Relaxed structures from a DFT study of these cases:
- C on O's site with added H near the interface of amorphous SiO2 on amorphous InGaZnO4 (model 2)
- C on O's site near the interface of amorphous SiO2 on amorphous InGaZnO4 (model 2)

They can include metastable forms and reference structures, such as a clean host or a free molecule. Learned potentials proposed many of the starting structures, and made any amorphous part.

A periodic cell (CGa20In20O149Si35Zn20, charge +6), relaxed in r2SCAN:
245
Lattice="11 0 0 0 11 0 0 0 26.7144" pbc="T T T"
O 0.236 1.985 -0.001
O 1.469 6.954 0.055
In 0.208 9.08 0.085
O 7.48 3.584 0.244
O 3.729 9.057 0.236
O 7.08 9.526 0.69
O 9.669 10.564 0.672
Zn 10.781 3.694 0.785
O 6.84 6.857 0.847
Zn 6.061 0.198 1.206
Zn 2.933 7.551 1.253
Ga 2.796 10.459 1.266
O 10.081 7.93 1.41
Zn 0.097 6.337 1.53
Zn 10.855 0.803 1.572
Zn 2.582 2.461 1.652
O 9.486 5.064 1.793
O 4.171 6.191 1.771
In 6.051 3.545 1.873
O 1.626 9.128 1.864
O 4.403 10.917 2.116
O 1.324 3.907 2.173
In 8.576 9.021 2.223
O 1.739 0.845 2.359
O 6.864 1.673 2.361
O 4.114 3.194 2.587
O 10.032 2.132 2.837
In 5.854 6.923 2.769
O 1.359 6.647 2.971
In 2.928 5.185 3.133
Ga 8.416 1.348 3.246
O 6.783 4.838 3.415
Ga 8.656 5.477 3.4
O 6.218 8.925 3.359
O 8.108 7.224 3.455
Ga 1.536 8.367 3.611
O 8.885 10.593 3.555
Ga 4.675 9.876 3.742
O 3.381 8.528 3.881
In 0.328 3.346 3.953
Zn 4.646 1.89 4.057
Zn 1.908 0.447 4.282
O 4.455 6.094 4.449
O 3.784 0.242 4.719
O 6.215 0.707 4.745
O 9.764 4.619 4.692
O 0.816 9.808 4.728
O 1.713 4.685 4.986
O 8.089 1.862 5.127
Zn 7.246 8.285 5.07
O 4.529 3.488 5.189
Ga 5.787 4.925 5.199
Zn 9.84 10.287 5.227
C 7.14 1.024 5.539
O 1.611 2.095 5.454
Ga 3.771 7.511 5.491
O 1.716 7.465 5.641
O 5.133 8.936 5.821
O 6.61 6.557 5.866
Ga 2.873 3.545 5.955
O 8.793 8.888 6.046
In 0.314 5.846 6.258
Ga 1.316 9.134 6.443
In 8.936 3.609 6.52
O 10.334 0.644 6.576
O 6.863 4.13 6.572
O 7.16 0.536 6.706
In 4.649 10.763 6.729
Ga 0.651 1.771 7.127
O 10.942 3.532 7.235
O 9.308 5.674 7.189
O 4.045 6.861 7.239
O 2.676 9.996 7.283
O 4.626 1.658 7.379
Ga 7.449 5.958 7.373
Zn 5.559 8.044 7.591
O 0.069 8.657 7.649
O 2.957 4.144 7.665
Zn 8.857 0.658 7.843
Zn 6.254 2.617 7.792
Ga 9.125 8.548 7.844
O 8.219 2.505 8.245
O 1.089 6.093 8.287
O 7.378 7.744 8.294
Ga 3 5.907 8.394
O 1.718 1.52 8.588
Zn 3.49 2.529 8.658
O 5.172 9.605 8.73
O 8.632 10.058 8.88
Zn 0.083 4.541 8.97
O 7.084 5.324 9.127
Ga 0.628 7.822 9.293
In 3.111 9.737 9.304
O 9.801 7.414 9.384
O 5.564 2.875 9.624
O 10.252 1.535 9.726
O 2.595 7.671 9.655
Ga 8.842 2.723 10
O 3.941 5.431 9.986
Ga 8.583 6.144 9.963
Ga 5.66 4.641 10.103
In 6.985 9.067 10.121
O 0.795 9.572 10.178
Zn 10.08 10.578 10.173
Ga 1.07 2.029 10.28
O 9.484 4.511 10.26
O 3.134 2.539 10.601
O 1.001 3.945 10.636
In 4.911 1.48 11.108
O 3.509 10.782 11.091
Ga 3.612 7.16 11.221
O 7.911 7.198 11.298
O 6.163 10.674 11.312
O 7.818 2.179 11.377
Ga 2.738 4.192 11.411
O 5.334 7.88 11.543
O 8.84 9.795 11.524
O 0.802 1.185 11.879
O 5.931 4.723 11.886
Zn 10.672 4.796 11.985
In 1.605 10.247 12.036
O 10.968 6.691 12.095
O 2.811 5.879 12.28
In 7.762 0.358 12.437
O 2.861 8.52 12.446
In 9.55 8.128 12.537
In 4.677 9.609 12.653
Zn 7.057 3.34 12.76
In 6.738 6.335 12.871
O 5.614 2.016 13.063
O 2.725 3.471 13.133
Zn 1.431 7.253 13.252
O 0.308 9.109 13.498
O 10.55 3.708 13.57
In 1.112 2.15 13.711
O 8.091 4.602 13.72
O 9.022 0.803 13.881
O 1.969 0.017 13.998
O 8.262 7.262 13.97
O 5.622 10.691 14.113
In 3.344 5.077 14.274
O 5.17 6.288 14.316
Si 5.396 1.252 14.538
Si 9.368 4.131 14.656
Si 0.929 10.034 14.766
O 8.778 9.429 14.922
O 2.096 6.61 15.023
O 3.966 1.596 15.184
Si 9.266 10.938 15.214
Si 8.142 8.037 15.407
O 6.518 1.874 15.52
O 10.851 10.972 15.486
O 1.563 2.745 15.564
O 8.93 2.881 15.562
O 4.01 8.285 15.591
O 9.908 5.25 15.715
Si 5.237 7.239 15.674
O 6.567 8.113 15.722
O 1.516 9.045 15.862
Si 3.017 2.501 16.138
Si 2.518 7.818 16.073
O 3.779 4.04 16.157
Si 7.901 1.952 16.388
O 8.483 0.457 16.5
O 8.924 7.414 16.644
O 5.039 6.226 16.899
Si 9.368 5.917 17.113
Si 4.551 4.789 17.446
O 2.97 1.961 17.629
O 8.077 5.102 17.637
O 2.547 7.433 17.615
O 7.829 2.463 17.896
O 5.789 3.907 17.877
O 10.406 6.072 18.326
Si 7.317 3.898 18.4
O 0.688 0.774 18.562
O 3.546 4.905 18.672
Si 1.98 1.75 18.886
Si 2.516 7.909 19.173
O 2.916 9.459 19.341
O 1.407 3.157 19.423
O 9.871 9.764 19.499
O 1.05 7.565 19.719
Si 10.879 0.032 19.763
Si 10.832 6.523 19.834
O 2.949 1.038 19.981
O 7.436 3.977 19.994
O 3.555 7.082 20.074
Si 3.798 5.503 20.175
Si 2.627 10.544 20.514
O 9.972 1.115 20.594
O 5.324 5.38 20.625
O 9.706 7.39 20.641
O 0.219 5.171 20.659
Si 1.336 3.999 20.797
Si 9.346 8.957 20.838
O 1.039 10.51 20.792
O 2.764 4.707 21.127
Si 6.511 4.484 21.213
O 7.776 9.037 21.308
O 5.784 3.232 21.95
O 3.417 10.247 21.877
Si 9.493 0.562 22.033
O 1.069 2.911 21.985
O 9.904 9.943 22.09
O 7.421 5.361 22.194
O 7.875 0.533 22.265
Si 7.388 10.006 22.561
O 5.835 9.79 22.786
Si 4.445 10.544 23.053
O 4.773 1.11 23.217
O 10.153 1.47 23.195
Si 0.556 2.26 23.346
Si 5.317 2.605 23.326
O 8.77 7.365 23.361
O 9.718 5.008 23.469
Si 8.285 5.796 23.457
O 4.077 3.394 24.085
O 8.1 9.777 24.142
O 1.49 1.227 24.226
O 6.602 2.75 24.345
O 1.11 5.961 24.337
O 0.502 3.435 24.456
Si 10.892 4.911 24.539
Si 9.072 8.465 24.477
O 3.886 9.95 24.463
O 7.496 5.516 24.824
O 3.302 7.371 24.941
O 10.549 8.864 24.893
Si 4.131 8.684 25.414
Si 2.217 6.3 25.453
O 5.707 8.267 25.464
Si 3.7 3.52 25.628
Si 1.462 1.343 25.834
Si 6.599 2.644 25.931
O 8.347 7.898 25.869
O 2.97 4.912 25.959
Zn 8.304 10.837 26.026
O 10.362 5.039 26.099
O 6.815 1.073 26.312
O 2.768 2.305 26.308
O 5.094 3.205 26.492
Si 6.876 8.134 26.534
O 1.693 10.86 26.49
In 8.363 5.548 26.647

A periodic cell (CGa20In20O149Si35Zn20, charge +6), relaxed in HSE06:
245
Lattice="11 0 0 0 11 0 0 0 26.7144" pbc="T T T"
O 0.219 1.833 0.035
O 1.574 6.835 0.001
In 0.319 8.913 0.074
O 7.393 3.68 0.293
O 3.684 8.816 0.283
O 9.776 10.395 0.645
O 7.15 9.522 0.722
Zn 10.599 3.505 0.879
O 6.959 6.865 0.868
Zn 6.07 0.249 1.216
Zn 3.099 7.196 1.239
Ga 2.769 10.353 1.289
O 10.226 7.743 1.416
Zn 0.309 6.135 1.542
Zn 2.39 2.486 1.567
Zn 10.818 0.685 1.684
In 5.796 3.947 1.722
O 9.501 5.069 1.816
O 4.529 5.824 1.793
O 1.556 9.134 1.943
O 4.404 10.82 2.041
O 1.171 3.936 2.148
In 8.801 9.006 2.158
O 1.727 0.832 2.361
O 3.96 3.196 2.423
O 6.585 1.916 2.492
O 1.861 6.625 2.746
O 9.912 2.205 2.764
In 6.024 6.961 2.774
Ga 8.249 1.445 3.232
In 3.114 5.024 3.325
O 6.855 4.936 3.426
Ga 8.714 5.547 3.403
O 6.146 8.909 3.388
O 8.978 10.714 3.377
O 8.206 7.327 3.475
Ga 1.569 8.287 3.626
Zn 4.855 1.987 3.728
Ga 4.694 9.961 3.739
In 0.321 3.319 3.958
O 3.311 8.738 4.177
Zn 1.971 0.464 4.283
O 4.554 6.274 4.419
O 6.62 0.403 4.595
O 3.951 0.465 4.608
O 9.803 4.662 4.726
O 0.757 9.946 4.675
O 4.534 3.672 4.885
O 1.778 4.577 4.99
O 8.031 1.98 5.148
Ga 5.86 5.038 5.134
Zn 7.239 8.476 5.09
Zn 9.838 10.458 5.145
O 1.133 7.486 5.381
C 7.119 1.089 5.496
O 1.579 2.063 5.485
Ga 4.185 7.719 5.496
O 6.58 6.711 5.88
O 5.294 9.208 5.887
Ga 3.06 3.372 6.009
O 8.713 9.171 6.098
In 0.267 5.755 6.192
Ga 1.148 9.123 6.315
O 10.181 0.811 6.597
In 8.875 3.711 6.581
O 6.798 4.255 6.57
In 4.384 0.022 6.676
O 6.789 0.946 6.728
Ga 0.595 1.831 7.127
O 4.196 2.061 7.068
O 2.46 10.099 7.13
O 9.214 5.758 7.205
O 3.968 7.248 7.246
O 10.91 3.622 7.257
Ga 7.381 6.122 7.398
Zn 6.107 2.728 7.646
O 2.997 4.358 7.588
O 0.002 8.816 7.689
Zn 8.677 0.731 7.827
Zn 5.49 8.506 7.772
Ga 9.081 8.702 7.848
O 1.055 6.187 8.227
O 8.179 2.595 8.267
Ga 3.004 6.098 8.294
O 7.272 7.936 8.367
O 1.663 1.642 8.633
O 4.826 10.155 8.572
Zn 3.386 2.806 8.725
O 8.594 10.17 8.939
Zn 0.142 4.612 8.984
O 7.103 5.432 9.134
Ga 0.589 7.882 9.227
In 2.849 9.923 9.201
O 9.749 7.506 9.402
O 5.49 2.939 9.494
O 2.526 7.788 9.603
O 10.208 1.582 9.832
O 4.071 5.69 9.821
Ga 8.806 2.776 9.998
Ga 5.649 4.717 10.046
Ga 8.628 6.149 9.973
O 0.797 9.673 10.19
Zn 10.071 10.622 10.18
Ga 0.987 2.071 10.328
O 9.506 4.533 10.284
In 7.193 8.952 10.335
O 3.193 2.651 10.667
O 0.996 3.975 10.68
In 4.938 1.472 10.997
Ga 3.662 7.193 11.083
O 3.494 10.843 11.07
O 6.221 10.68 11.234
O 7.76 2.19 11.351
O 7.986 7.124 11.401
O 5.379 7.976 11.386
Ga 2.677 4.177 11.554
O 8.866 9.739 11.59
O 5.953 4.733 11.835
O 0.86 1.23 11.934
Zn 10.654 4.789 12.045
In 1.645 10.283 12.068
O 2.96 5.885 12.229
O 10.989 6.667 12.196
In 7.77 0.377 12.399
O 2.899 8.525 12.372
In 4.694 9.644 12.507
In 9.601 8.107 12.677
Zn 6.98 3.306 12.751
In 6.816 6.225 12.947
O 5.558 1.975 13.015
Zn 1.533 7.271 13.213
O 2.602 3.56 13.278
O 0.361 9.11 13.52
O 10.49 3.644 13.593
In 1.08 2.138 13.802
O 8.035 4.52 13.775
O 8.996 0.696 13.886
O 1.964 0.025 14.031
O 5.569 10.653 14.049
O 8.293 7.187 14.052
In 3.389 5.128 14.328
O 5.214 6.312 14.337
Si 5.358 1.205 14.491
Si 9.328 4.052 14.695
Si 0.949 10.031 14.801
O 2.145 6.651 15.026
O 8.866 9.322 14.977
O 3.954 1.59 15.165
Si 9.262 10.864 15.23
O 6.499 1.799 15.47
Si 8.18 7.962 15.489
O 10.843 10.953 15.501
O 8.9 2.788 15.579
O 1.538 2.642 15.67
O 9.889 5.159 15.745
Si 5.269 7.236 15.722
O 4.053 8.285 15.662
O 6.613 8.081 15.809
O 1.556 9.059 15.9
Si 2.554 7.831 16.113
Si 3.023 2.457 16.171
O 3.765 4.012 16.177
Si 7.851 1.86 16.381
O 8.431 0.365 16.489
O 8.947 7.32 16.72
O 5.037 6.177 16.9
Si 9.397 5.818 17.163
Si 4.557 4.745 17.464
O 2.563 7.407 17.643
O 3.049 1.902 17.657
O 8.123 4.997 17.696
O 7.772 2.36 17.891
O 5.806 3.873 17.869
O 10.466 5.971 18.342
Si 7.319 3.804 18.422
O 0.775 0.676 18.579
O 3.577 4.845 18.705
Si 2.058 1.659 18.91
Si 2.564 7.824 19.219
O 2.951 9.37 19.415
O 1.47 3.053 19.456
O 9.961 9.664 19.488
O 1.116 7.43 19.772
Si 10.944 10.946 19.771
Si 10.878 6.413 19.856
O 3.028 0.945 20
O 7.441 3.873 20.012
O 3.629 7.002 20.091
Si 3.829 5.418 20.217
O 9.99 1.021 20.553
O 9.753 7.302 20.632
Si 2.679 10.473 20.57
O 0.23 5.051 20.672
O 5.338 5.253 20.697
Si 1.363 3.899 20.824
Si 9.393 8.868 20.816
O 1.089 10.47 20.835
O 2.772 4.643 21.152
Si 6.549 4.375 21.257
O 7.82 8.938 21.271
O 3.46 10.188 21.94
Si 9.493 0.479 21.988
O 1.099 2.812 22.009
O 5.877 3.095 21.989
O 9.926 9.868 22.06
O 7.877 0.426 22.205
O 7.459 5.265 22.225
Si 7.43 9.894 22.535
O 5.884 9.635 22.79
O 10.126 1.399 23.148
Si 4.518 10.418 23.106
O 4.913 0.964 23.294
Si 0.542 2.148 23.347
Si 5.404 2.477 23.365
O 8.817 7.295 23.361
O 9.742 4.926 23.501
Si 8.324 5.731 23.48
O 4.114 3.245 24.048
O 8.169 9.715 24.107
O 1.425 1.082 24.232
O 1.139 5.819 24.322
O 6.657 2.673 24.41
O 0.489 3.304 24.47
Si 9.139 8.408 24.459
O 3.951 9.837 24.519
Si 10.909 4.788 24.571
O 7.554 5.501 24.86
O 3.375 7.248 24.873
O 10.621 8.764 24.884
Si 2.28 6.184 25.386
O 5.746 8.204 25.535
Si 4.157 8.549 25.452
Si 3.703 3.385 25.576
Si 1.432 1.218 25.839
O 3.052 4.815 25.897
O 8.408 7.903 25.87
Si 6.639 2.629 26
Zn 8.387 10.769 26.042
O 10.393 4.906 26.128
O 2.719 2.228 26.249
O 6.996 1.099 26.439
O 5.074 3.067 26.466
O 1.753 10.745 26.476
Si 6.952 8.138 26.561
In 8.453 5.561 26.666

A periodic cell (CGa20In20O149Si35Zn20, charge +4), relaxed in HSE06:
245
Lattice="11 0 0 0 11 0 0 0 26.7144" pbc="T T T"
O 6.82 1.375 0.019
O 3.343 9.051 0.078
Zn 8.784 1.006 0.272
O 7.01 3.89 0.315
O 6.983 9.575 0.737
Zn 5.776 0.033 0.83
Zn 10.099 3.508 0.823
O 9.671 10.386 0.769
O 6.877 7.053 0.876
O 9.918 7.712 0.989
Zn 2.6 7.6 1.23
Ga 2.615 10.492 1.159
Zn 0.031 6.175 1.404
Zn 2.029 2.718 1.572
O 3.957 6.356 1.748
O 0.678 4.155 1.813
O 9.134 5.179 1.757
O 4.306 10.812 1.917
O 8.741 2.303 2.008
O 1.375 9.266 1.95
Zn 0.065 10.875 2.029
In 8.644 8.981 2.052
O 1.71 0.898 2.242
In 6.724 3.224 2.343
In 5.66 7.029 2.623
O 1.324 6.775 2.965
O 2.884 3.404 3.199
In 2.967 5.481 3.338
Ga 8.643 5.782 3.408
O 6.197 8.892 3.374
O 9.504 10.672 3.35
Ga 9.286 1.502 3.54
O 6.792 5.338 3.519
O 8.631 7.597 3.639
Ga 1.547 8.532 3.707
Ga 4.749 10.071 3.666
Zn 4.574 2.481 3.784
In 0.463 3.891 3.844
O 3.394 8.756 3.815
O 6.786 0.442 4.209
Zn 1.877 0.92 4.265
O 10.929 1.964 4.26
O 3.984 0.632 4.466
O 9.664 4.676 4.524
O 4.499 6.401 4.489
O 0.941 10.07 4.75
Zn 7.354 8.458 4.951
O 8.235 1.834 5.127
C 7.077 1.163 5.165
Ga 5.872 5.268 5.236
Zn 9.998 10.367 5.188
O 1.681 4.905 5.259
O 4.662 3.788 5.36
Ga 3.726 7.877 5.493
O 1.7 7.815 5.614
O 4.995 9.31 5.859
O 2.347 1.985 6.049
Ga 2.964 3.776 6.104
O 6.676 6.908 6.118
O 8.663 9.354 6.061
O 6.34 1.332 6.204
In 9.243 3.691 6.387
O 7.189 4.412 6.362
In 4.312 0.231 6.508
In 0.487 6.329 6.478
Ga 1.147 9.544 6.59
O 10.873 0.266 6.894
O 9.608 5.689 7.104
O 3.988 6.996 7.097
Ga 0.977 1.728 7.281
O 2.678 10.09 7.341
O 0.046 3.324 7.377
Ga 7.758 6.031 7.361
Zn 5.648 8.076 7.386
Zn 6.527 2.904 7.454
O 0.005 8.43 7.611
Ga 9.141 8.867 7.753
O 3.094 4.246 7.85
Zn 9.33 0.797 8.04
O 8.408 2.505 8.061
O 1.236 6.106 8.422
Ga 3.155 6.095 8.434
O 4.508 0.765 8.508
O 8.137 7.538 8.488
O 1.745 1.624 8.937
Zn 3.49 2.614 8.858
O 8.667 10.219 8.872
Zn 0.327 4.462 9.027
O 7.353 5.24 9.045
O 5.526 8.947 9.014
O 5.603 3.133 9.068
In 3.635 9.821 9.209
Ga 0.779 7.918 9.409
O 2.685 7.852 9.63
O 4.365 5.889 9.819
Ga 8.705 2.822 9.918
Ga 8.799 6.215 9.883
O 10.058 1.496 9.956
Ga 5.802 4.737 9.974
O 0.597 9.673 10.139
O 9.61 4.443 10.24
O 10.339 7.205 10.257
In 5.404 1.415 10.443
Zn 9.863 10.489 10.418
Ga 0.806 1.927 10.466
In 6.965 8.856 10.474
O 3.778 2.676 10.805
O 1.115 3.773 10.803
O 7.467 2.168 11.11
O 3.539 10.641 11.087
Ga 3.789 7.106 11.213
O 7.919 7.056 11.265
O 6.129 10.681 11.29
Ga 2.821 3.909 11.682
O 8.652 9.658 11.68
O 6.007 4.745 11.781
In 1.661 10.116 11.836
O 5.409 7.926 11.874
O 0.898 1.093 12.064
Zn 10.645 4.62 12.055
O 3.088 5.668 12.232
In 9.67 7.9 12.391
O 2.82 8.279 12.361
In 7.507 0.3 12.656
Zn 7.008 3.371 12.716
O 10.893 6.31 12.812
In 4.426 9.669 12.803
In 6.747 6.366 12.888
Zn 1.53 7.09 13.273
O 0.378 9.032 13.335
O 2.595 3.412 13.416
O 6.146 1.877 13.508
O 10.388 3.425 13.642
O 8.158 4.704 13.553
O 2.461 10.52 13.834
O 9.021 0.665 13.858
In 0.989 2.059 13.899
O 8.209 7.51 13.921
O 5.718 10.517 14.134
In 3.472 5.041 14.323
O 5.281 6.214 14.43
Si 1.174 9.847 14.54
Si 9.216 4.049 14.624
Si 5.616 1.018 14.798
O 0.186 0.051 15.008
O 2.216 6.505 15.092
Si 9.548 10.941 15.177
O 4.15 1.469 15.289
O 9.004 9.447 15.343
O 8.336 2.953 15.414
Si 8.206 8.062 15.45
O 1.653 2.431 15.725
O 4.065 8.22 15.675
O 9.863 4.975 15.787
Si 5.319 7.198 15.765
O 1.491 8.908 15.79
O 6.633 8.095 15.851
O 6.622 1.125 16.052
Si 2.559 7.747 16.107
Si 3.155 2.364 16.193
O 3.87 3.93 16.16
O 9.2 0.732 16.521
Si 8.013 1.815 16.511
O 8.925 7.204 16.58
O 5.084 6.155 16.969
Si 9.388 5.765 17.13
Si 4.618 4.69 17.457
O 3.12 1.931 17.727
O 2.533 7.443 17.663
O 5.869 3.809 17.868
O 8.161 5.026 17.873
O 7.984 2.39 17.999
O 10.54 6.002 18.221
O 0.706 0.731 18.378
Si 7.36 3.778 18.502
O 3.551 4.792 18.631
Si 1.957 1.71 18.828
Si 2.504 7.849 19.232
O 9.785 9.717 19.154
O 1.313 3.096 19.345
O 2.916 9.384 19.471
Si 10.767 10.99 19.489
Si 10.803 6.465 19.757
O 1.045 7.483 19.778
O 2.808 0.991 20.006
O 7.327 3.761 20.103
Si 3.719 5.379 20.142
O 3.538 6.967 20.075
O 9.826 1.076 20.264
O 9.598 7.364 20.382
Si 9.179 8.925 20.474
Si 2.428 10.513 20.525
O 0.103 5.104 20.606
O 5.222 5.199 20.612
O 0.832 10.431 20.584
Si 1.207 3.916 20.732
O 7.573 8.989 20.776
O 2.637 4.618 21.06
Si 6.383 4.336 21.274
O 7.619 0.478 21.745
Si 9.242 0.527 21.673
O 9.652 9.914 21.734
O 0.916 2.823 21.904
Si 7.087 9.947 22.013
O 2.979 10.345 22.015
O 5.64 3.153 22.089
O 5.494 9.807 22.106
O 7.238 5.304 22.197
O 9.856 1.44 22.86
Si 4.286 10.486 22.909
Si 0.259 2.16 23.205
O 8.664 7.312 23.19
O 4.723 0.987 23.282
Si 5.109 2.521 23.439
O 9.51 4.938 23.417
Si 8.13 5.799 23.415
O 7.635 9.634 23.532
O 3.752 3.211 24.083
Si 8.724 8.608 24.133
O 1.054 1.085 24.168
O 0.223 3.322 24.332
O 0.882 5.852 24.307
O 3.92 9.797 24.326
Si 10.651 4.802 24.511
O 10.189 9.135 24.515
O 6.288 2.74 24.555
O 7.351 5.619 24.797
O 3.136 7.277 24.815
Si 3.934 8.584 25.349
Si 2.033 6.232 25.361
Si 3.328 3.387 25.614
O 8.116 8.129 25.608
O 5.477 8.205 25.617
Si 0.946 1.275 25.772
O 2.76 4.865 25.902
O 10.097 4.906 26.048
Si 6.204 2.796 26.146
O 2.184 2.341 26.265
In 10.893 8.957 26.374
O 1.337 10.827 26.448
O 10.584 1.822 26.506
Si 6.792 8.277 26.493
O 4.612 2.972 26.551
In 8.19 5.679 26.618
O 1.289 6.987 26.617

A periodic cell (CGa20In20O149Si35Zn20, charge +5, net moment 1 μB), relaxed in HSE06:
245
Lattice="11 0 0 0 11 0 0 0 26.7144" pbc="T T T"
O 7.123 3.945 0.106
O 3.38 9.024 0.084
Zn 8.809 0.885 0.188
Zn 10.2 3.384 0.683
O 6.946 9.66 0.694
Zn 5.741 0.124 0.778
O 9.698 10.242 0.756
O 6.928 7.173 0.922
O 9.836 7.469 0.904
Ga 2.565 10.465 1.106
Zn 2.662 7.574 1.225
Zn 0.166 6.092 1.343
Zn 2.05 2.663 1.567
O 0.656 4.132 1.796
O 4.009 6.351 1.763
O 8.918 2.239 1.878
O 8.88 5.05 1.875
O 1.342 9.199 1.916
O 4.245 10.888 1.851
In 8.585 8.908 1.975
Zn 0.028 10.802 2.05
O 1.65 0.851 2.245
In 7.227 3.615 2.152
In 5.674 7.085 2.658
O 1.346 6.703 2.941
O 3.013 3.368 3.088
O 9.414 10.699 3.334
In 3.039 5.436 3.352
O 6.15 9.022 3.366
Ga 9.341 1.53 3.493
Ga 8.649 5.891 3.502
Ga 4.6 10.06 3.527
O 6.79 5.426 3.598
O 8.572 7.699 3.656
Ga 1.51 8.468 3.701
In 0.433 3.96 3.833
O 3.352 8.726 3.809
O 6.413 1.595 3.871
Zn 4.452 2.365 3.969
Zn 1.768 0.892 4.288
O 10.937 2.023 4.262
O 3.912 0.506 4.509
O 4.504 6.441 4.497
O 9.71 4.812 4.593
O 0.857 10.021 4.711
C 6.962 1.624 5.008
Zn 7.183 8.537 5.033
O 8.257 1.869 5.062
O 1.703 4.898 5.228
Zn 9.912 10.288 5.152
O 4.612 3.829 5.331
Ga 5.85 5.29 5.284
Ga 3.705 7.871 5.529
O 1.678 7.793 5.592
O 5.059 9.223 5.917
O 2.329 1.991 6.015
O 6.328 1.451 6.097
Ga 2.934 3.783 6.144
O 8.587 9.351 6.085
O 6.66 6.882 6.155
In 9.256 3.704 6.427
O 7.183 4.38 6.369
In 4.337 0.123 6.534
In 0.462 6.328 6.491
Ga 1.091 9.561 6.588
O 10.892 0.251 6.865
O 3.966 6.927 7.098
O 9.595 5.68 7.168
Ga 0.984 1.722 7.282
O 2.677 10.003 7.31
O 0.068 3.326 7.373
Ga 7.743 6.009 7.396
Zn 6.552 2.902 7.534
Zn 5.614 7.984 7.482
O 10.968 8.41 7.588
Ga 9.1 8.845 7.771
O 3.082 4.223 7.884
Zn 9.351 0.775 8.04
O 8.427 2.487 8.065
O 1.216 6.087 8.421
O 4.513 0.721 8.495
Ga 3.131 6.083 8.473
O 8.089 7.526 8.512
O 1.753 1.585 8.931
Zn 3.496 2.579 8.872
O 8.674 10.216 8.874
O 5.579 3.1 9.106
Zn 0.318 4.452 9.056
O 7.34 5.201 9.063
O 5.488 8.91 9.07
In 3.599 9.795 9.233
Ga 0.761 7.905 9.414
O 2.667 7.818 9.627
O 4.37 5.879 9.834
O 10.074 1.474 9.949
Ga 8.717 2.788 9.944
Ga 8.787 6.188 9.908
Ga 5.791 4.709 10.011
O 0.606 9.665 10.125
O 10.311 7.207 10.244
O 9.607 4.42 10.253
Zn 9.856 10.464 10.43
In 5.384 1.381 10.499
Ga 0.822 1.9 10.473
In 6.934 8.819 10.529
O 3.752 2.635 10.822
O 1.115 3.748 10.807
O 7.464 2.143 11.117
O 3.535 10.63 11.102
Ga 3.796 7.081 11.242
O 7.907 7.021 11.288
O 6.122 10.653 11.324
Ga 2.815 3.885 11.702
O 8.645 9.632 11.69
O 5.998 4.713 11.811
In 1.65 10.099 11.848
O 5.403 7.902 11.919
O 0.899 1.076 12.075
Zn 10.64 4.588 12.079
O 3.087 5.644 12.246
In 9.662 7.881 12.411
O 2.809 8.262 12.355
In 7.499 0.261 12.696
Zn 7.022 3.341 12.735
O 10.898 6.296 12.788
In 6.753 6.329 12.925
In 4.405 9.646 12.851
Zn 1.53 7.063 13.279
O 0.372 9.019 13.337
O 2.594 3.39 13.433
O 6.142 1.855 13.518
O 8.173 4.682 13.554
O 10.397 3.407 13.665
O 2.461 10.492 13.845
O 9.027 0.667 13.866
In 0.993 2.036 13.926
O 8.213 7.491 13.939
O 5.719 10.503 14.158
In 3.473 5.014 14.347
O 5.281 6.187 14.449
Si 1.167 9.827 14.549
Si 9.224 4.039 14.643
Si 5.618 1.007 14.821
O 0.187 0.039 15.015
O 2.21 6.483 15.092
Si 9.547 10.941 15.189
O 4.153 1.459 15.308
O 8.989 9.451 15.339
O 8.34 2.954 15.439
Si 8.202 8.06 15.464
O 1.663 2.418 15.748
O 4.057 8.204 15.659
O 9.869 4.987 15.786
Si 5.316 7.188 15.774
O 1.478 8.882 15.794
O 6.627 8.089 15.852
O 6.63 1.122 16.069
Si 2.555 7.727 16.105
Si 3.164 2.354 16.22
O 3.876 3.923 16.185
O 9.207 0.732 16.535
Si 8.018 1.815 16.537
O 8.928 7.213 16.595
O 5.084 6.156 16.986
Si 9.397 5.771 17.135
Si 4.627 4.69 17.478
O 2.54 7.423 17.659
O 3.14 1.928 17.755
O 5.881 3.812 17.887
O 8.174 5.026 17.874
O 7.989 2.39 18.025
O 10.553 6.009 18.221
O 0.717 0.752 18.387
Si 7.373 3.787 18.518
O 3.572 4.799 18.661
Si 1.97 1.723 18.851
O 9.779 9.741 19.147
Si 2.506 7.862 19.219
O 1.337 3.119 19.353
O 2.91 9.404 19.43
Si 10.772 0.005 19.485
Si 10.809 6.486 19.752
O 1.045 7.509 19.77
O 2.801 0.998 20.041
O 7.344 3.805 20.121
O 3.539 6.997 20.079
Si 3.738 5.413 20.161
O 9.841 1.094 20.268
O 9.598 7.38 20.373
Si 9.179 8.941 20.464
Si 2.423 10.504 20.514
O 0.117 5.132 20.611
O 5.244 5.263 20.64
O 0.827 10.426 20.579
Si 1.227 3.951 20.732
O 7.574 9.008 20.773
O 2.654 4.651 21.079
Si 6.383 4.359 21.287
O 7.628 0.504 21.739
Si 9.252 0.54 21.67
O 9.651 9.924 21.734
O 0.924 2.862 21.906
O 5.6 3.159 22.042
Si 7.096 9.973 22.005
O 2.975 10.277 21.999
O 5.507 9.816 22.122
O 7.226 5.273 22.28
O 9.88 1.435 22.867
Si 4.272 10.479 22.892
O 4.658 0.997 23.237
Si 0.283 2.162 23.186
O 8.675 7.342 23.177
Si 5.083 2.519 23.392
Si 8.142 5.834 23.448
O 9.517 4.962 23.475
O 7.657 9.675 23.528
O 1.129 1.087 24.109
O 3.752 3.226 24.078
Si 8.745 8.644 24.109
O 0.226 3.3 24.347
O 0.911 5.836 24.304
O 3.924 9.811 24.333
O 6.286 2.708 24.486
Si 10.684 4.788 24.524
O 10.226 9.121 24.512
O 3.159 7.268 24.793
O 7.412 5.74 24.863
Si 2.075 6.213 25.338
Si 3.947 8.581 25.331
Si 3.361 3.376 25.617
O 5.485 8.181 25.588
O 8.131 8.223 25.613
Si 1.002 1.22 25.71
O 2.775 4.852 25.923
Si 6.255 2.808 26.075
O 10.186 4.893 26.1
O 2.212 2.311 26.261
O 10.606 1.705 26.42
In 10.912 8.829 26.36
O 1.376 10.773 26.384
O 4.667 2.976 26.53
Si 6.782 8.341 26.467
In 8.349 5.862 26.635
O 1.329 6.995 26.597
O 6.869 1.397 26.697
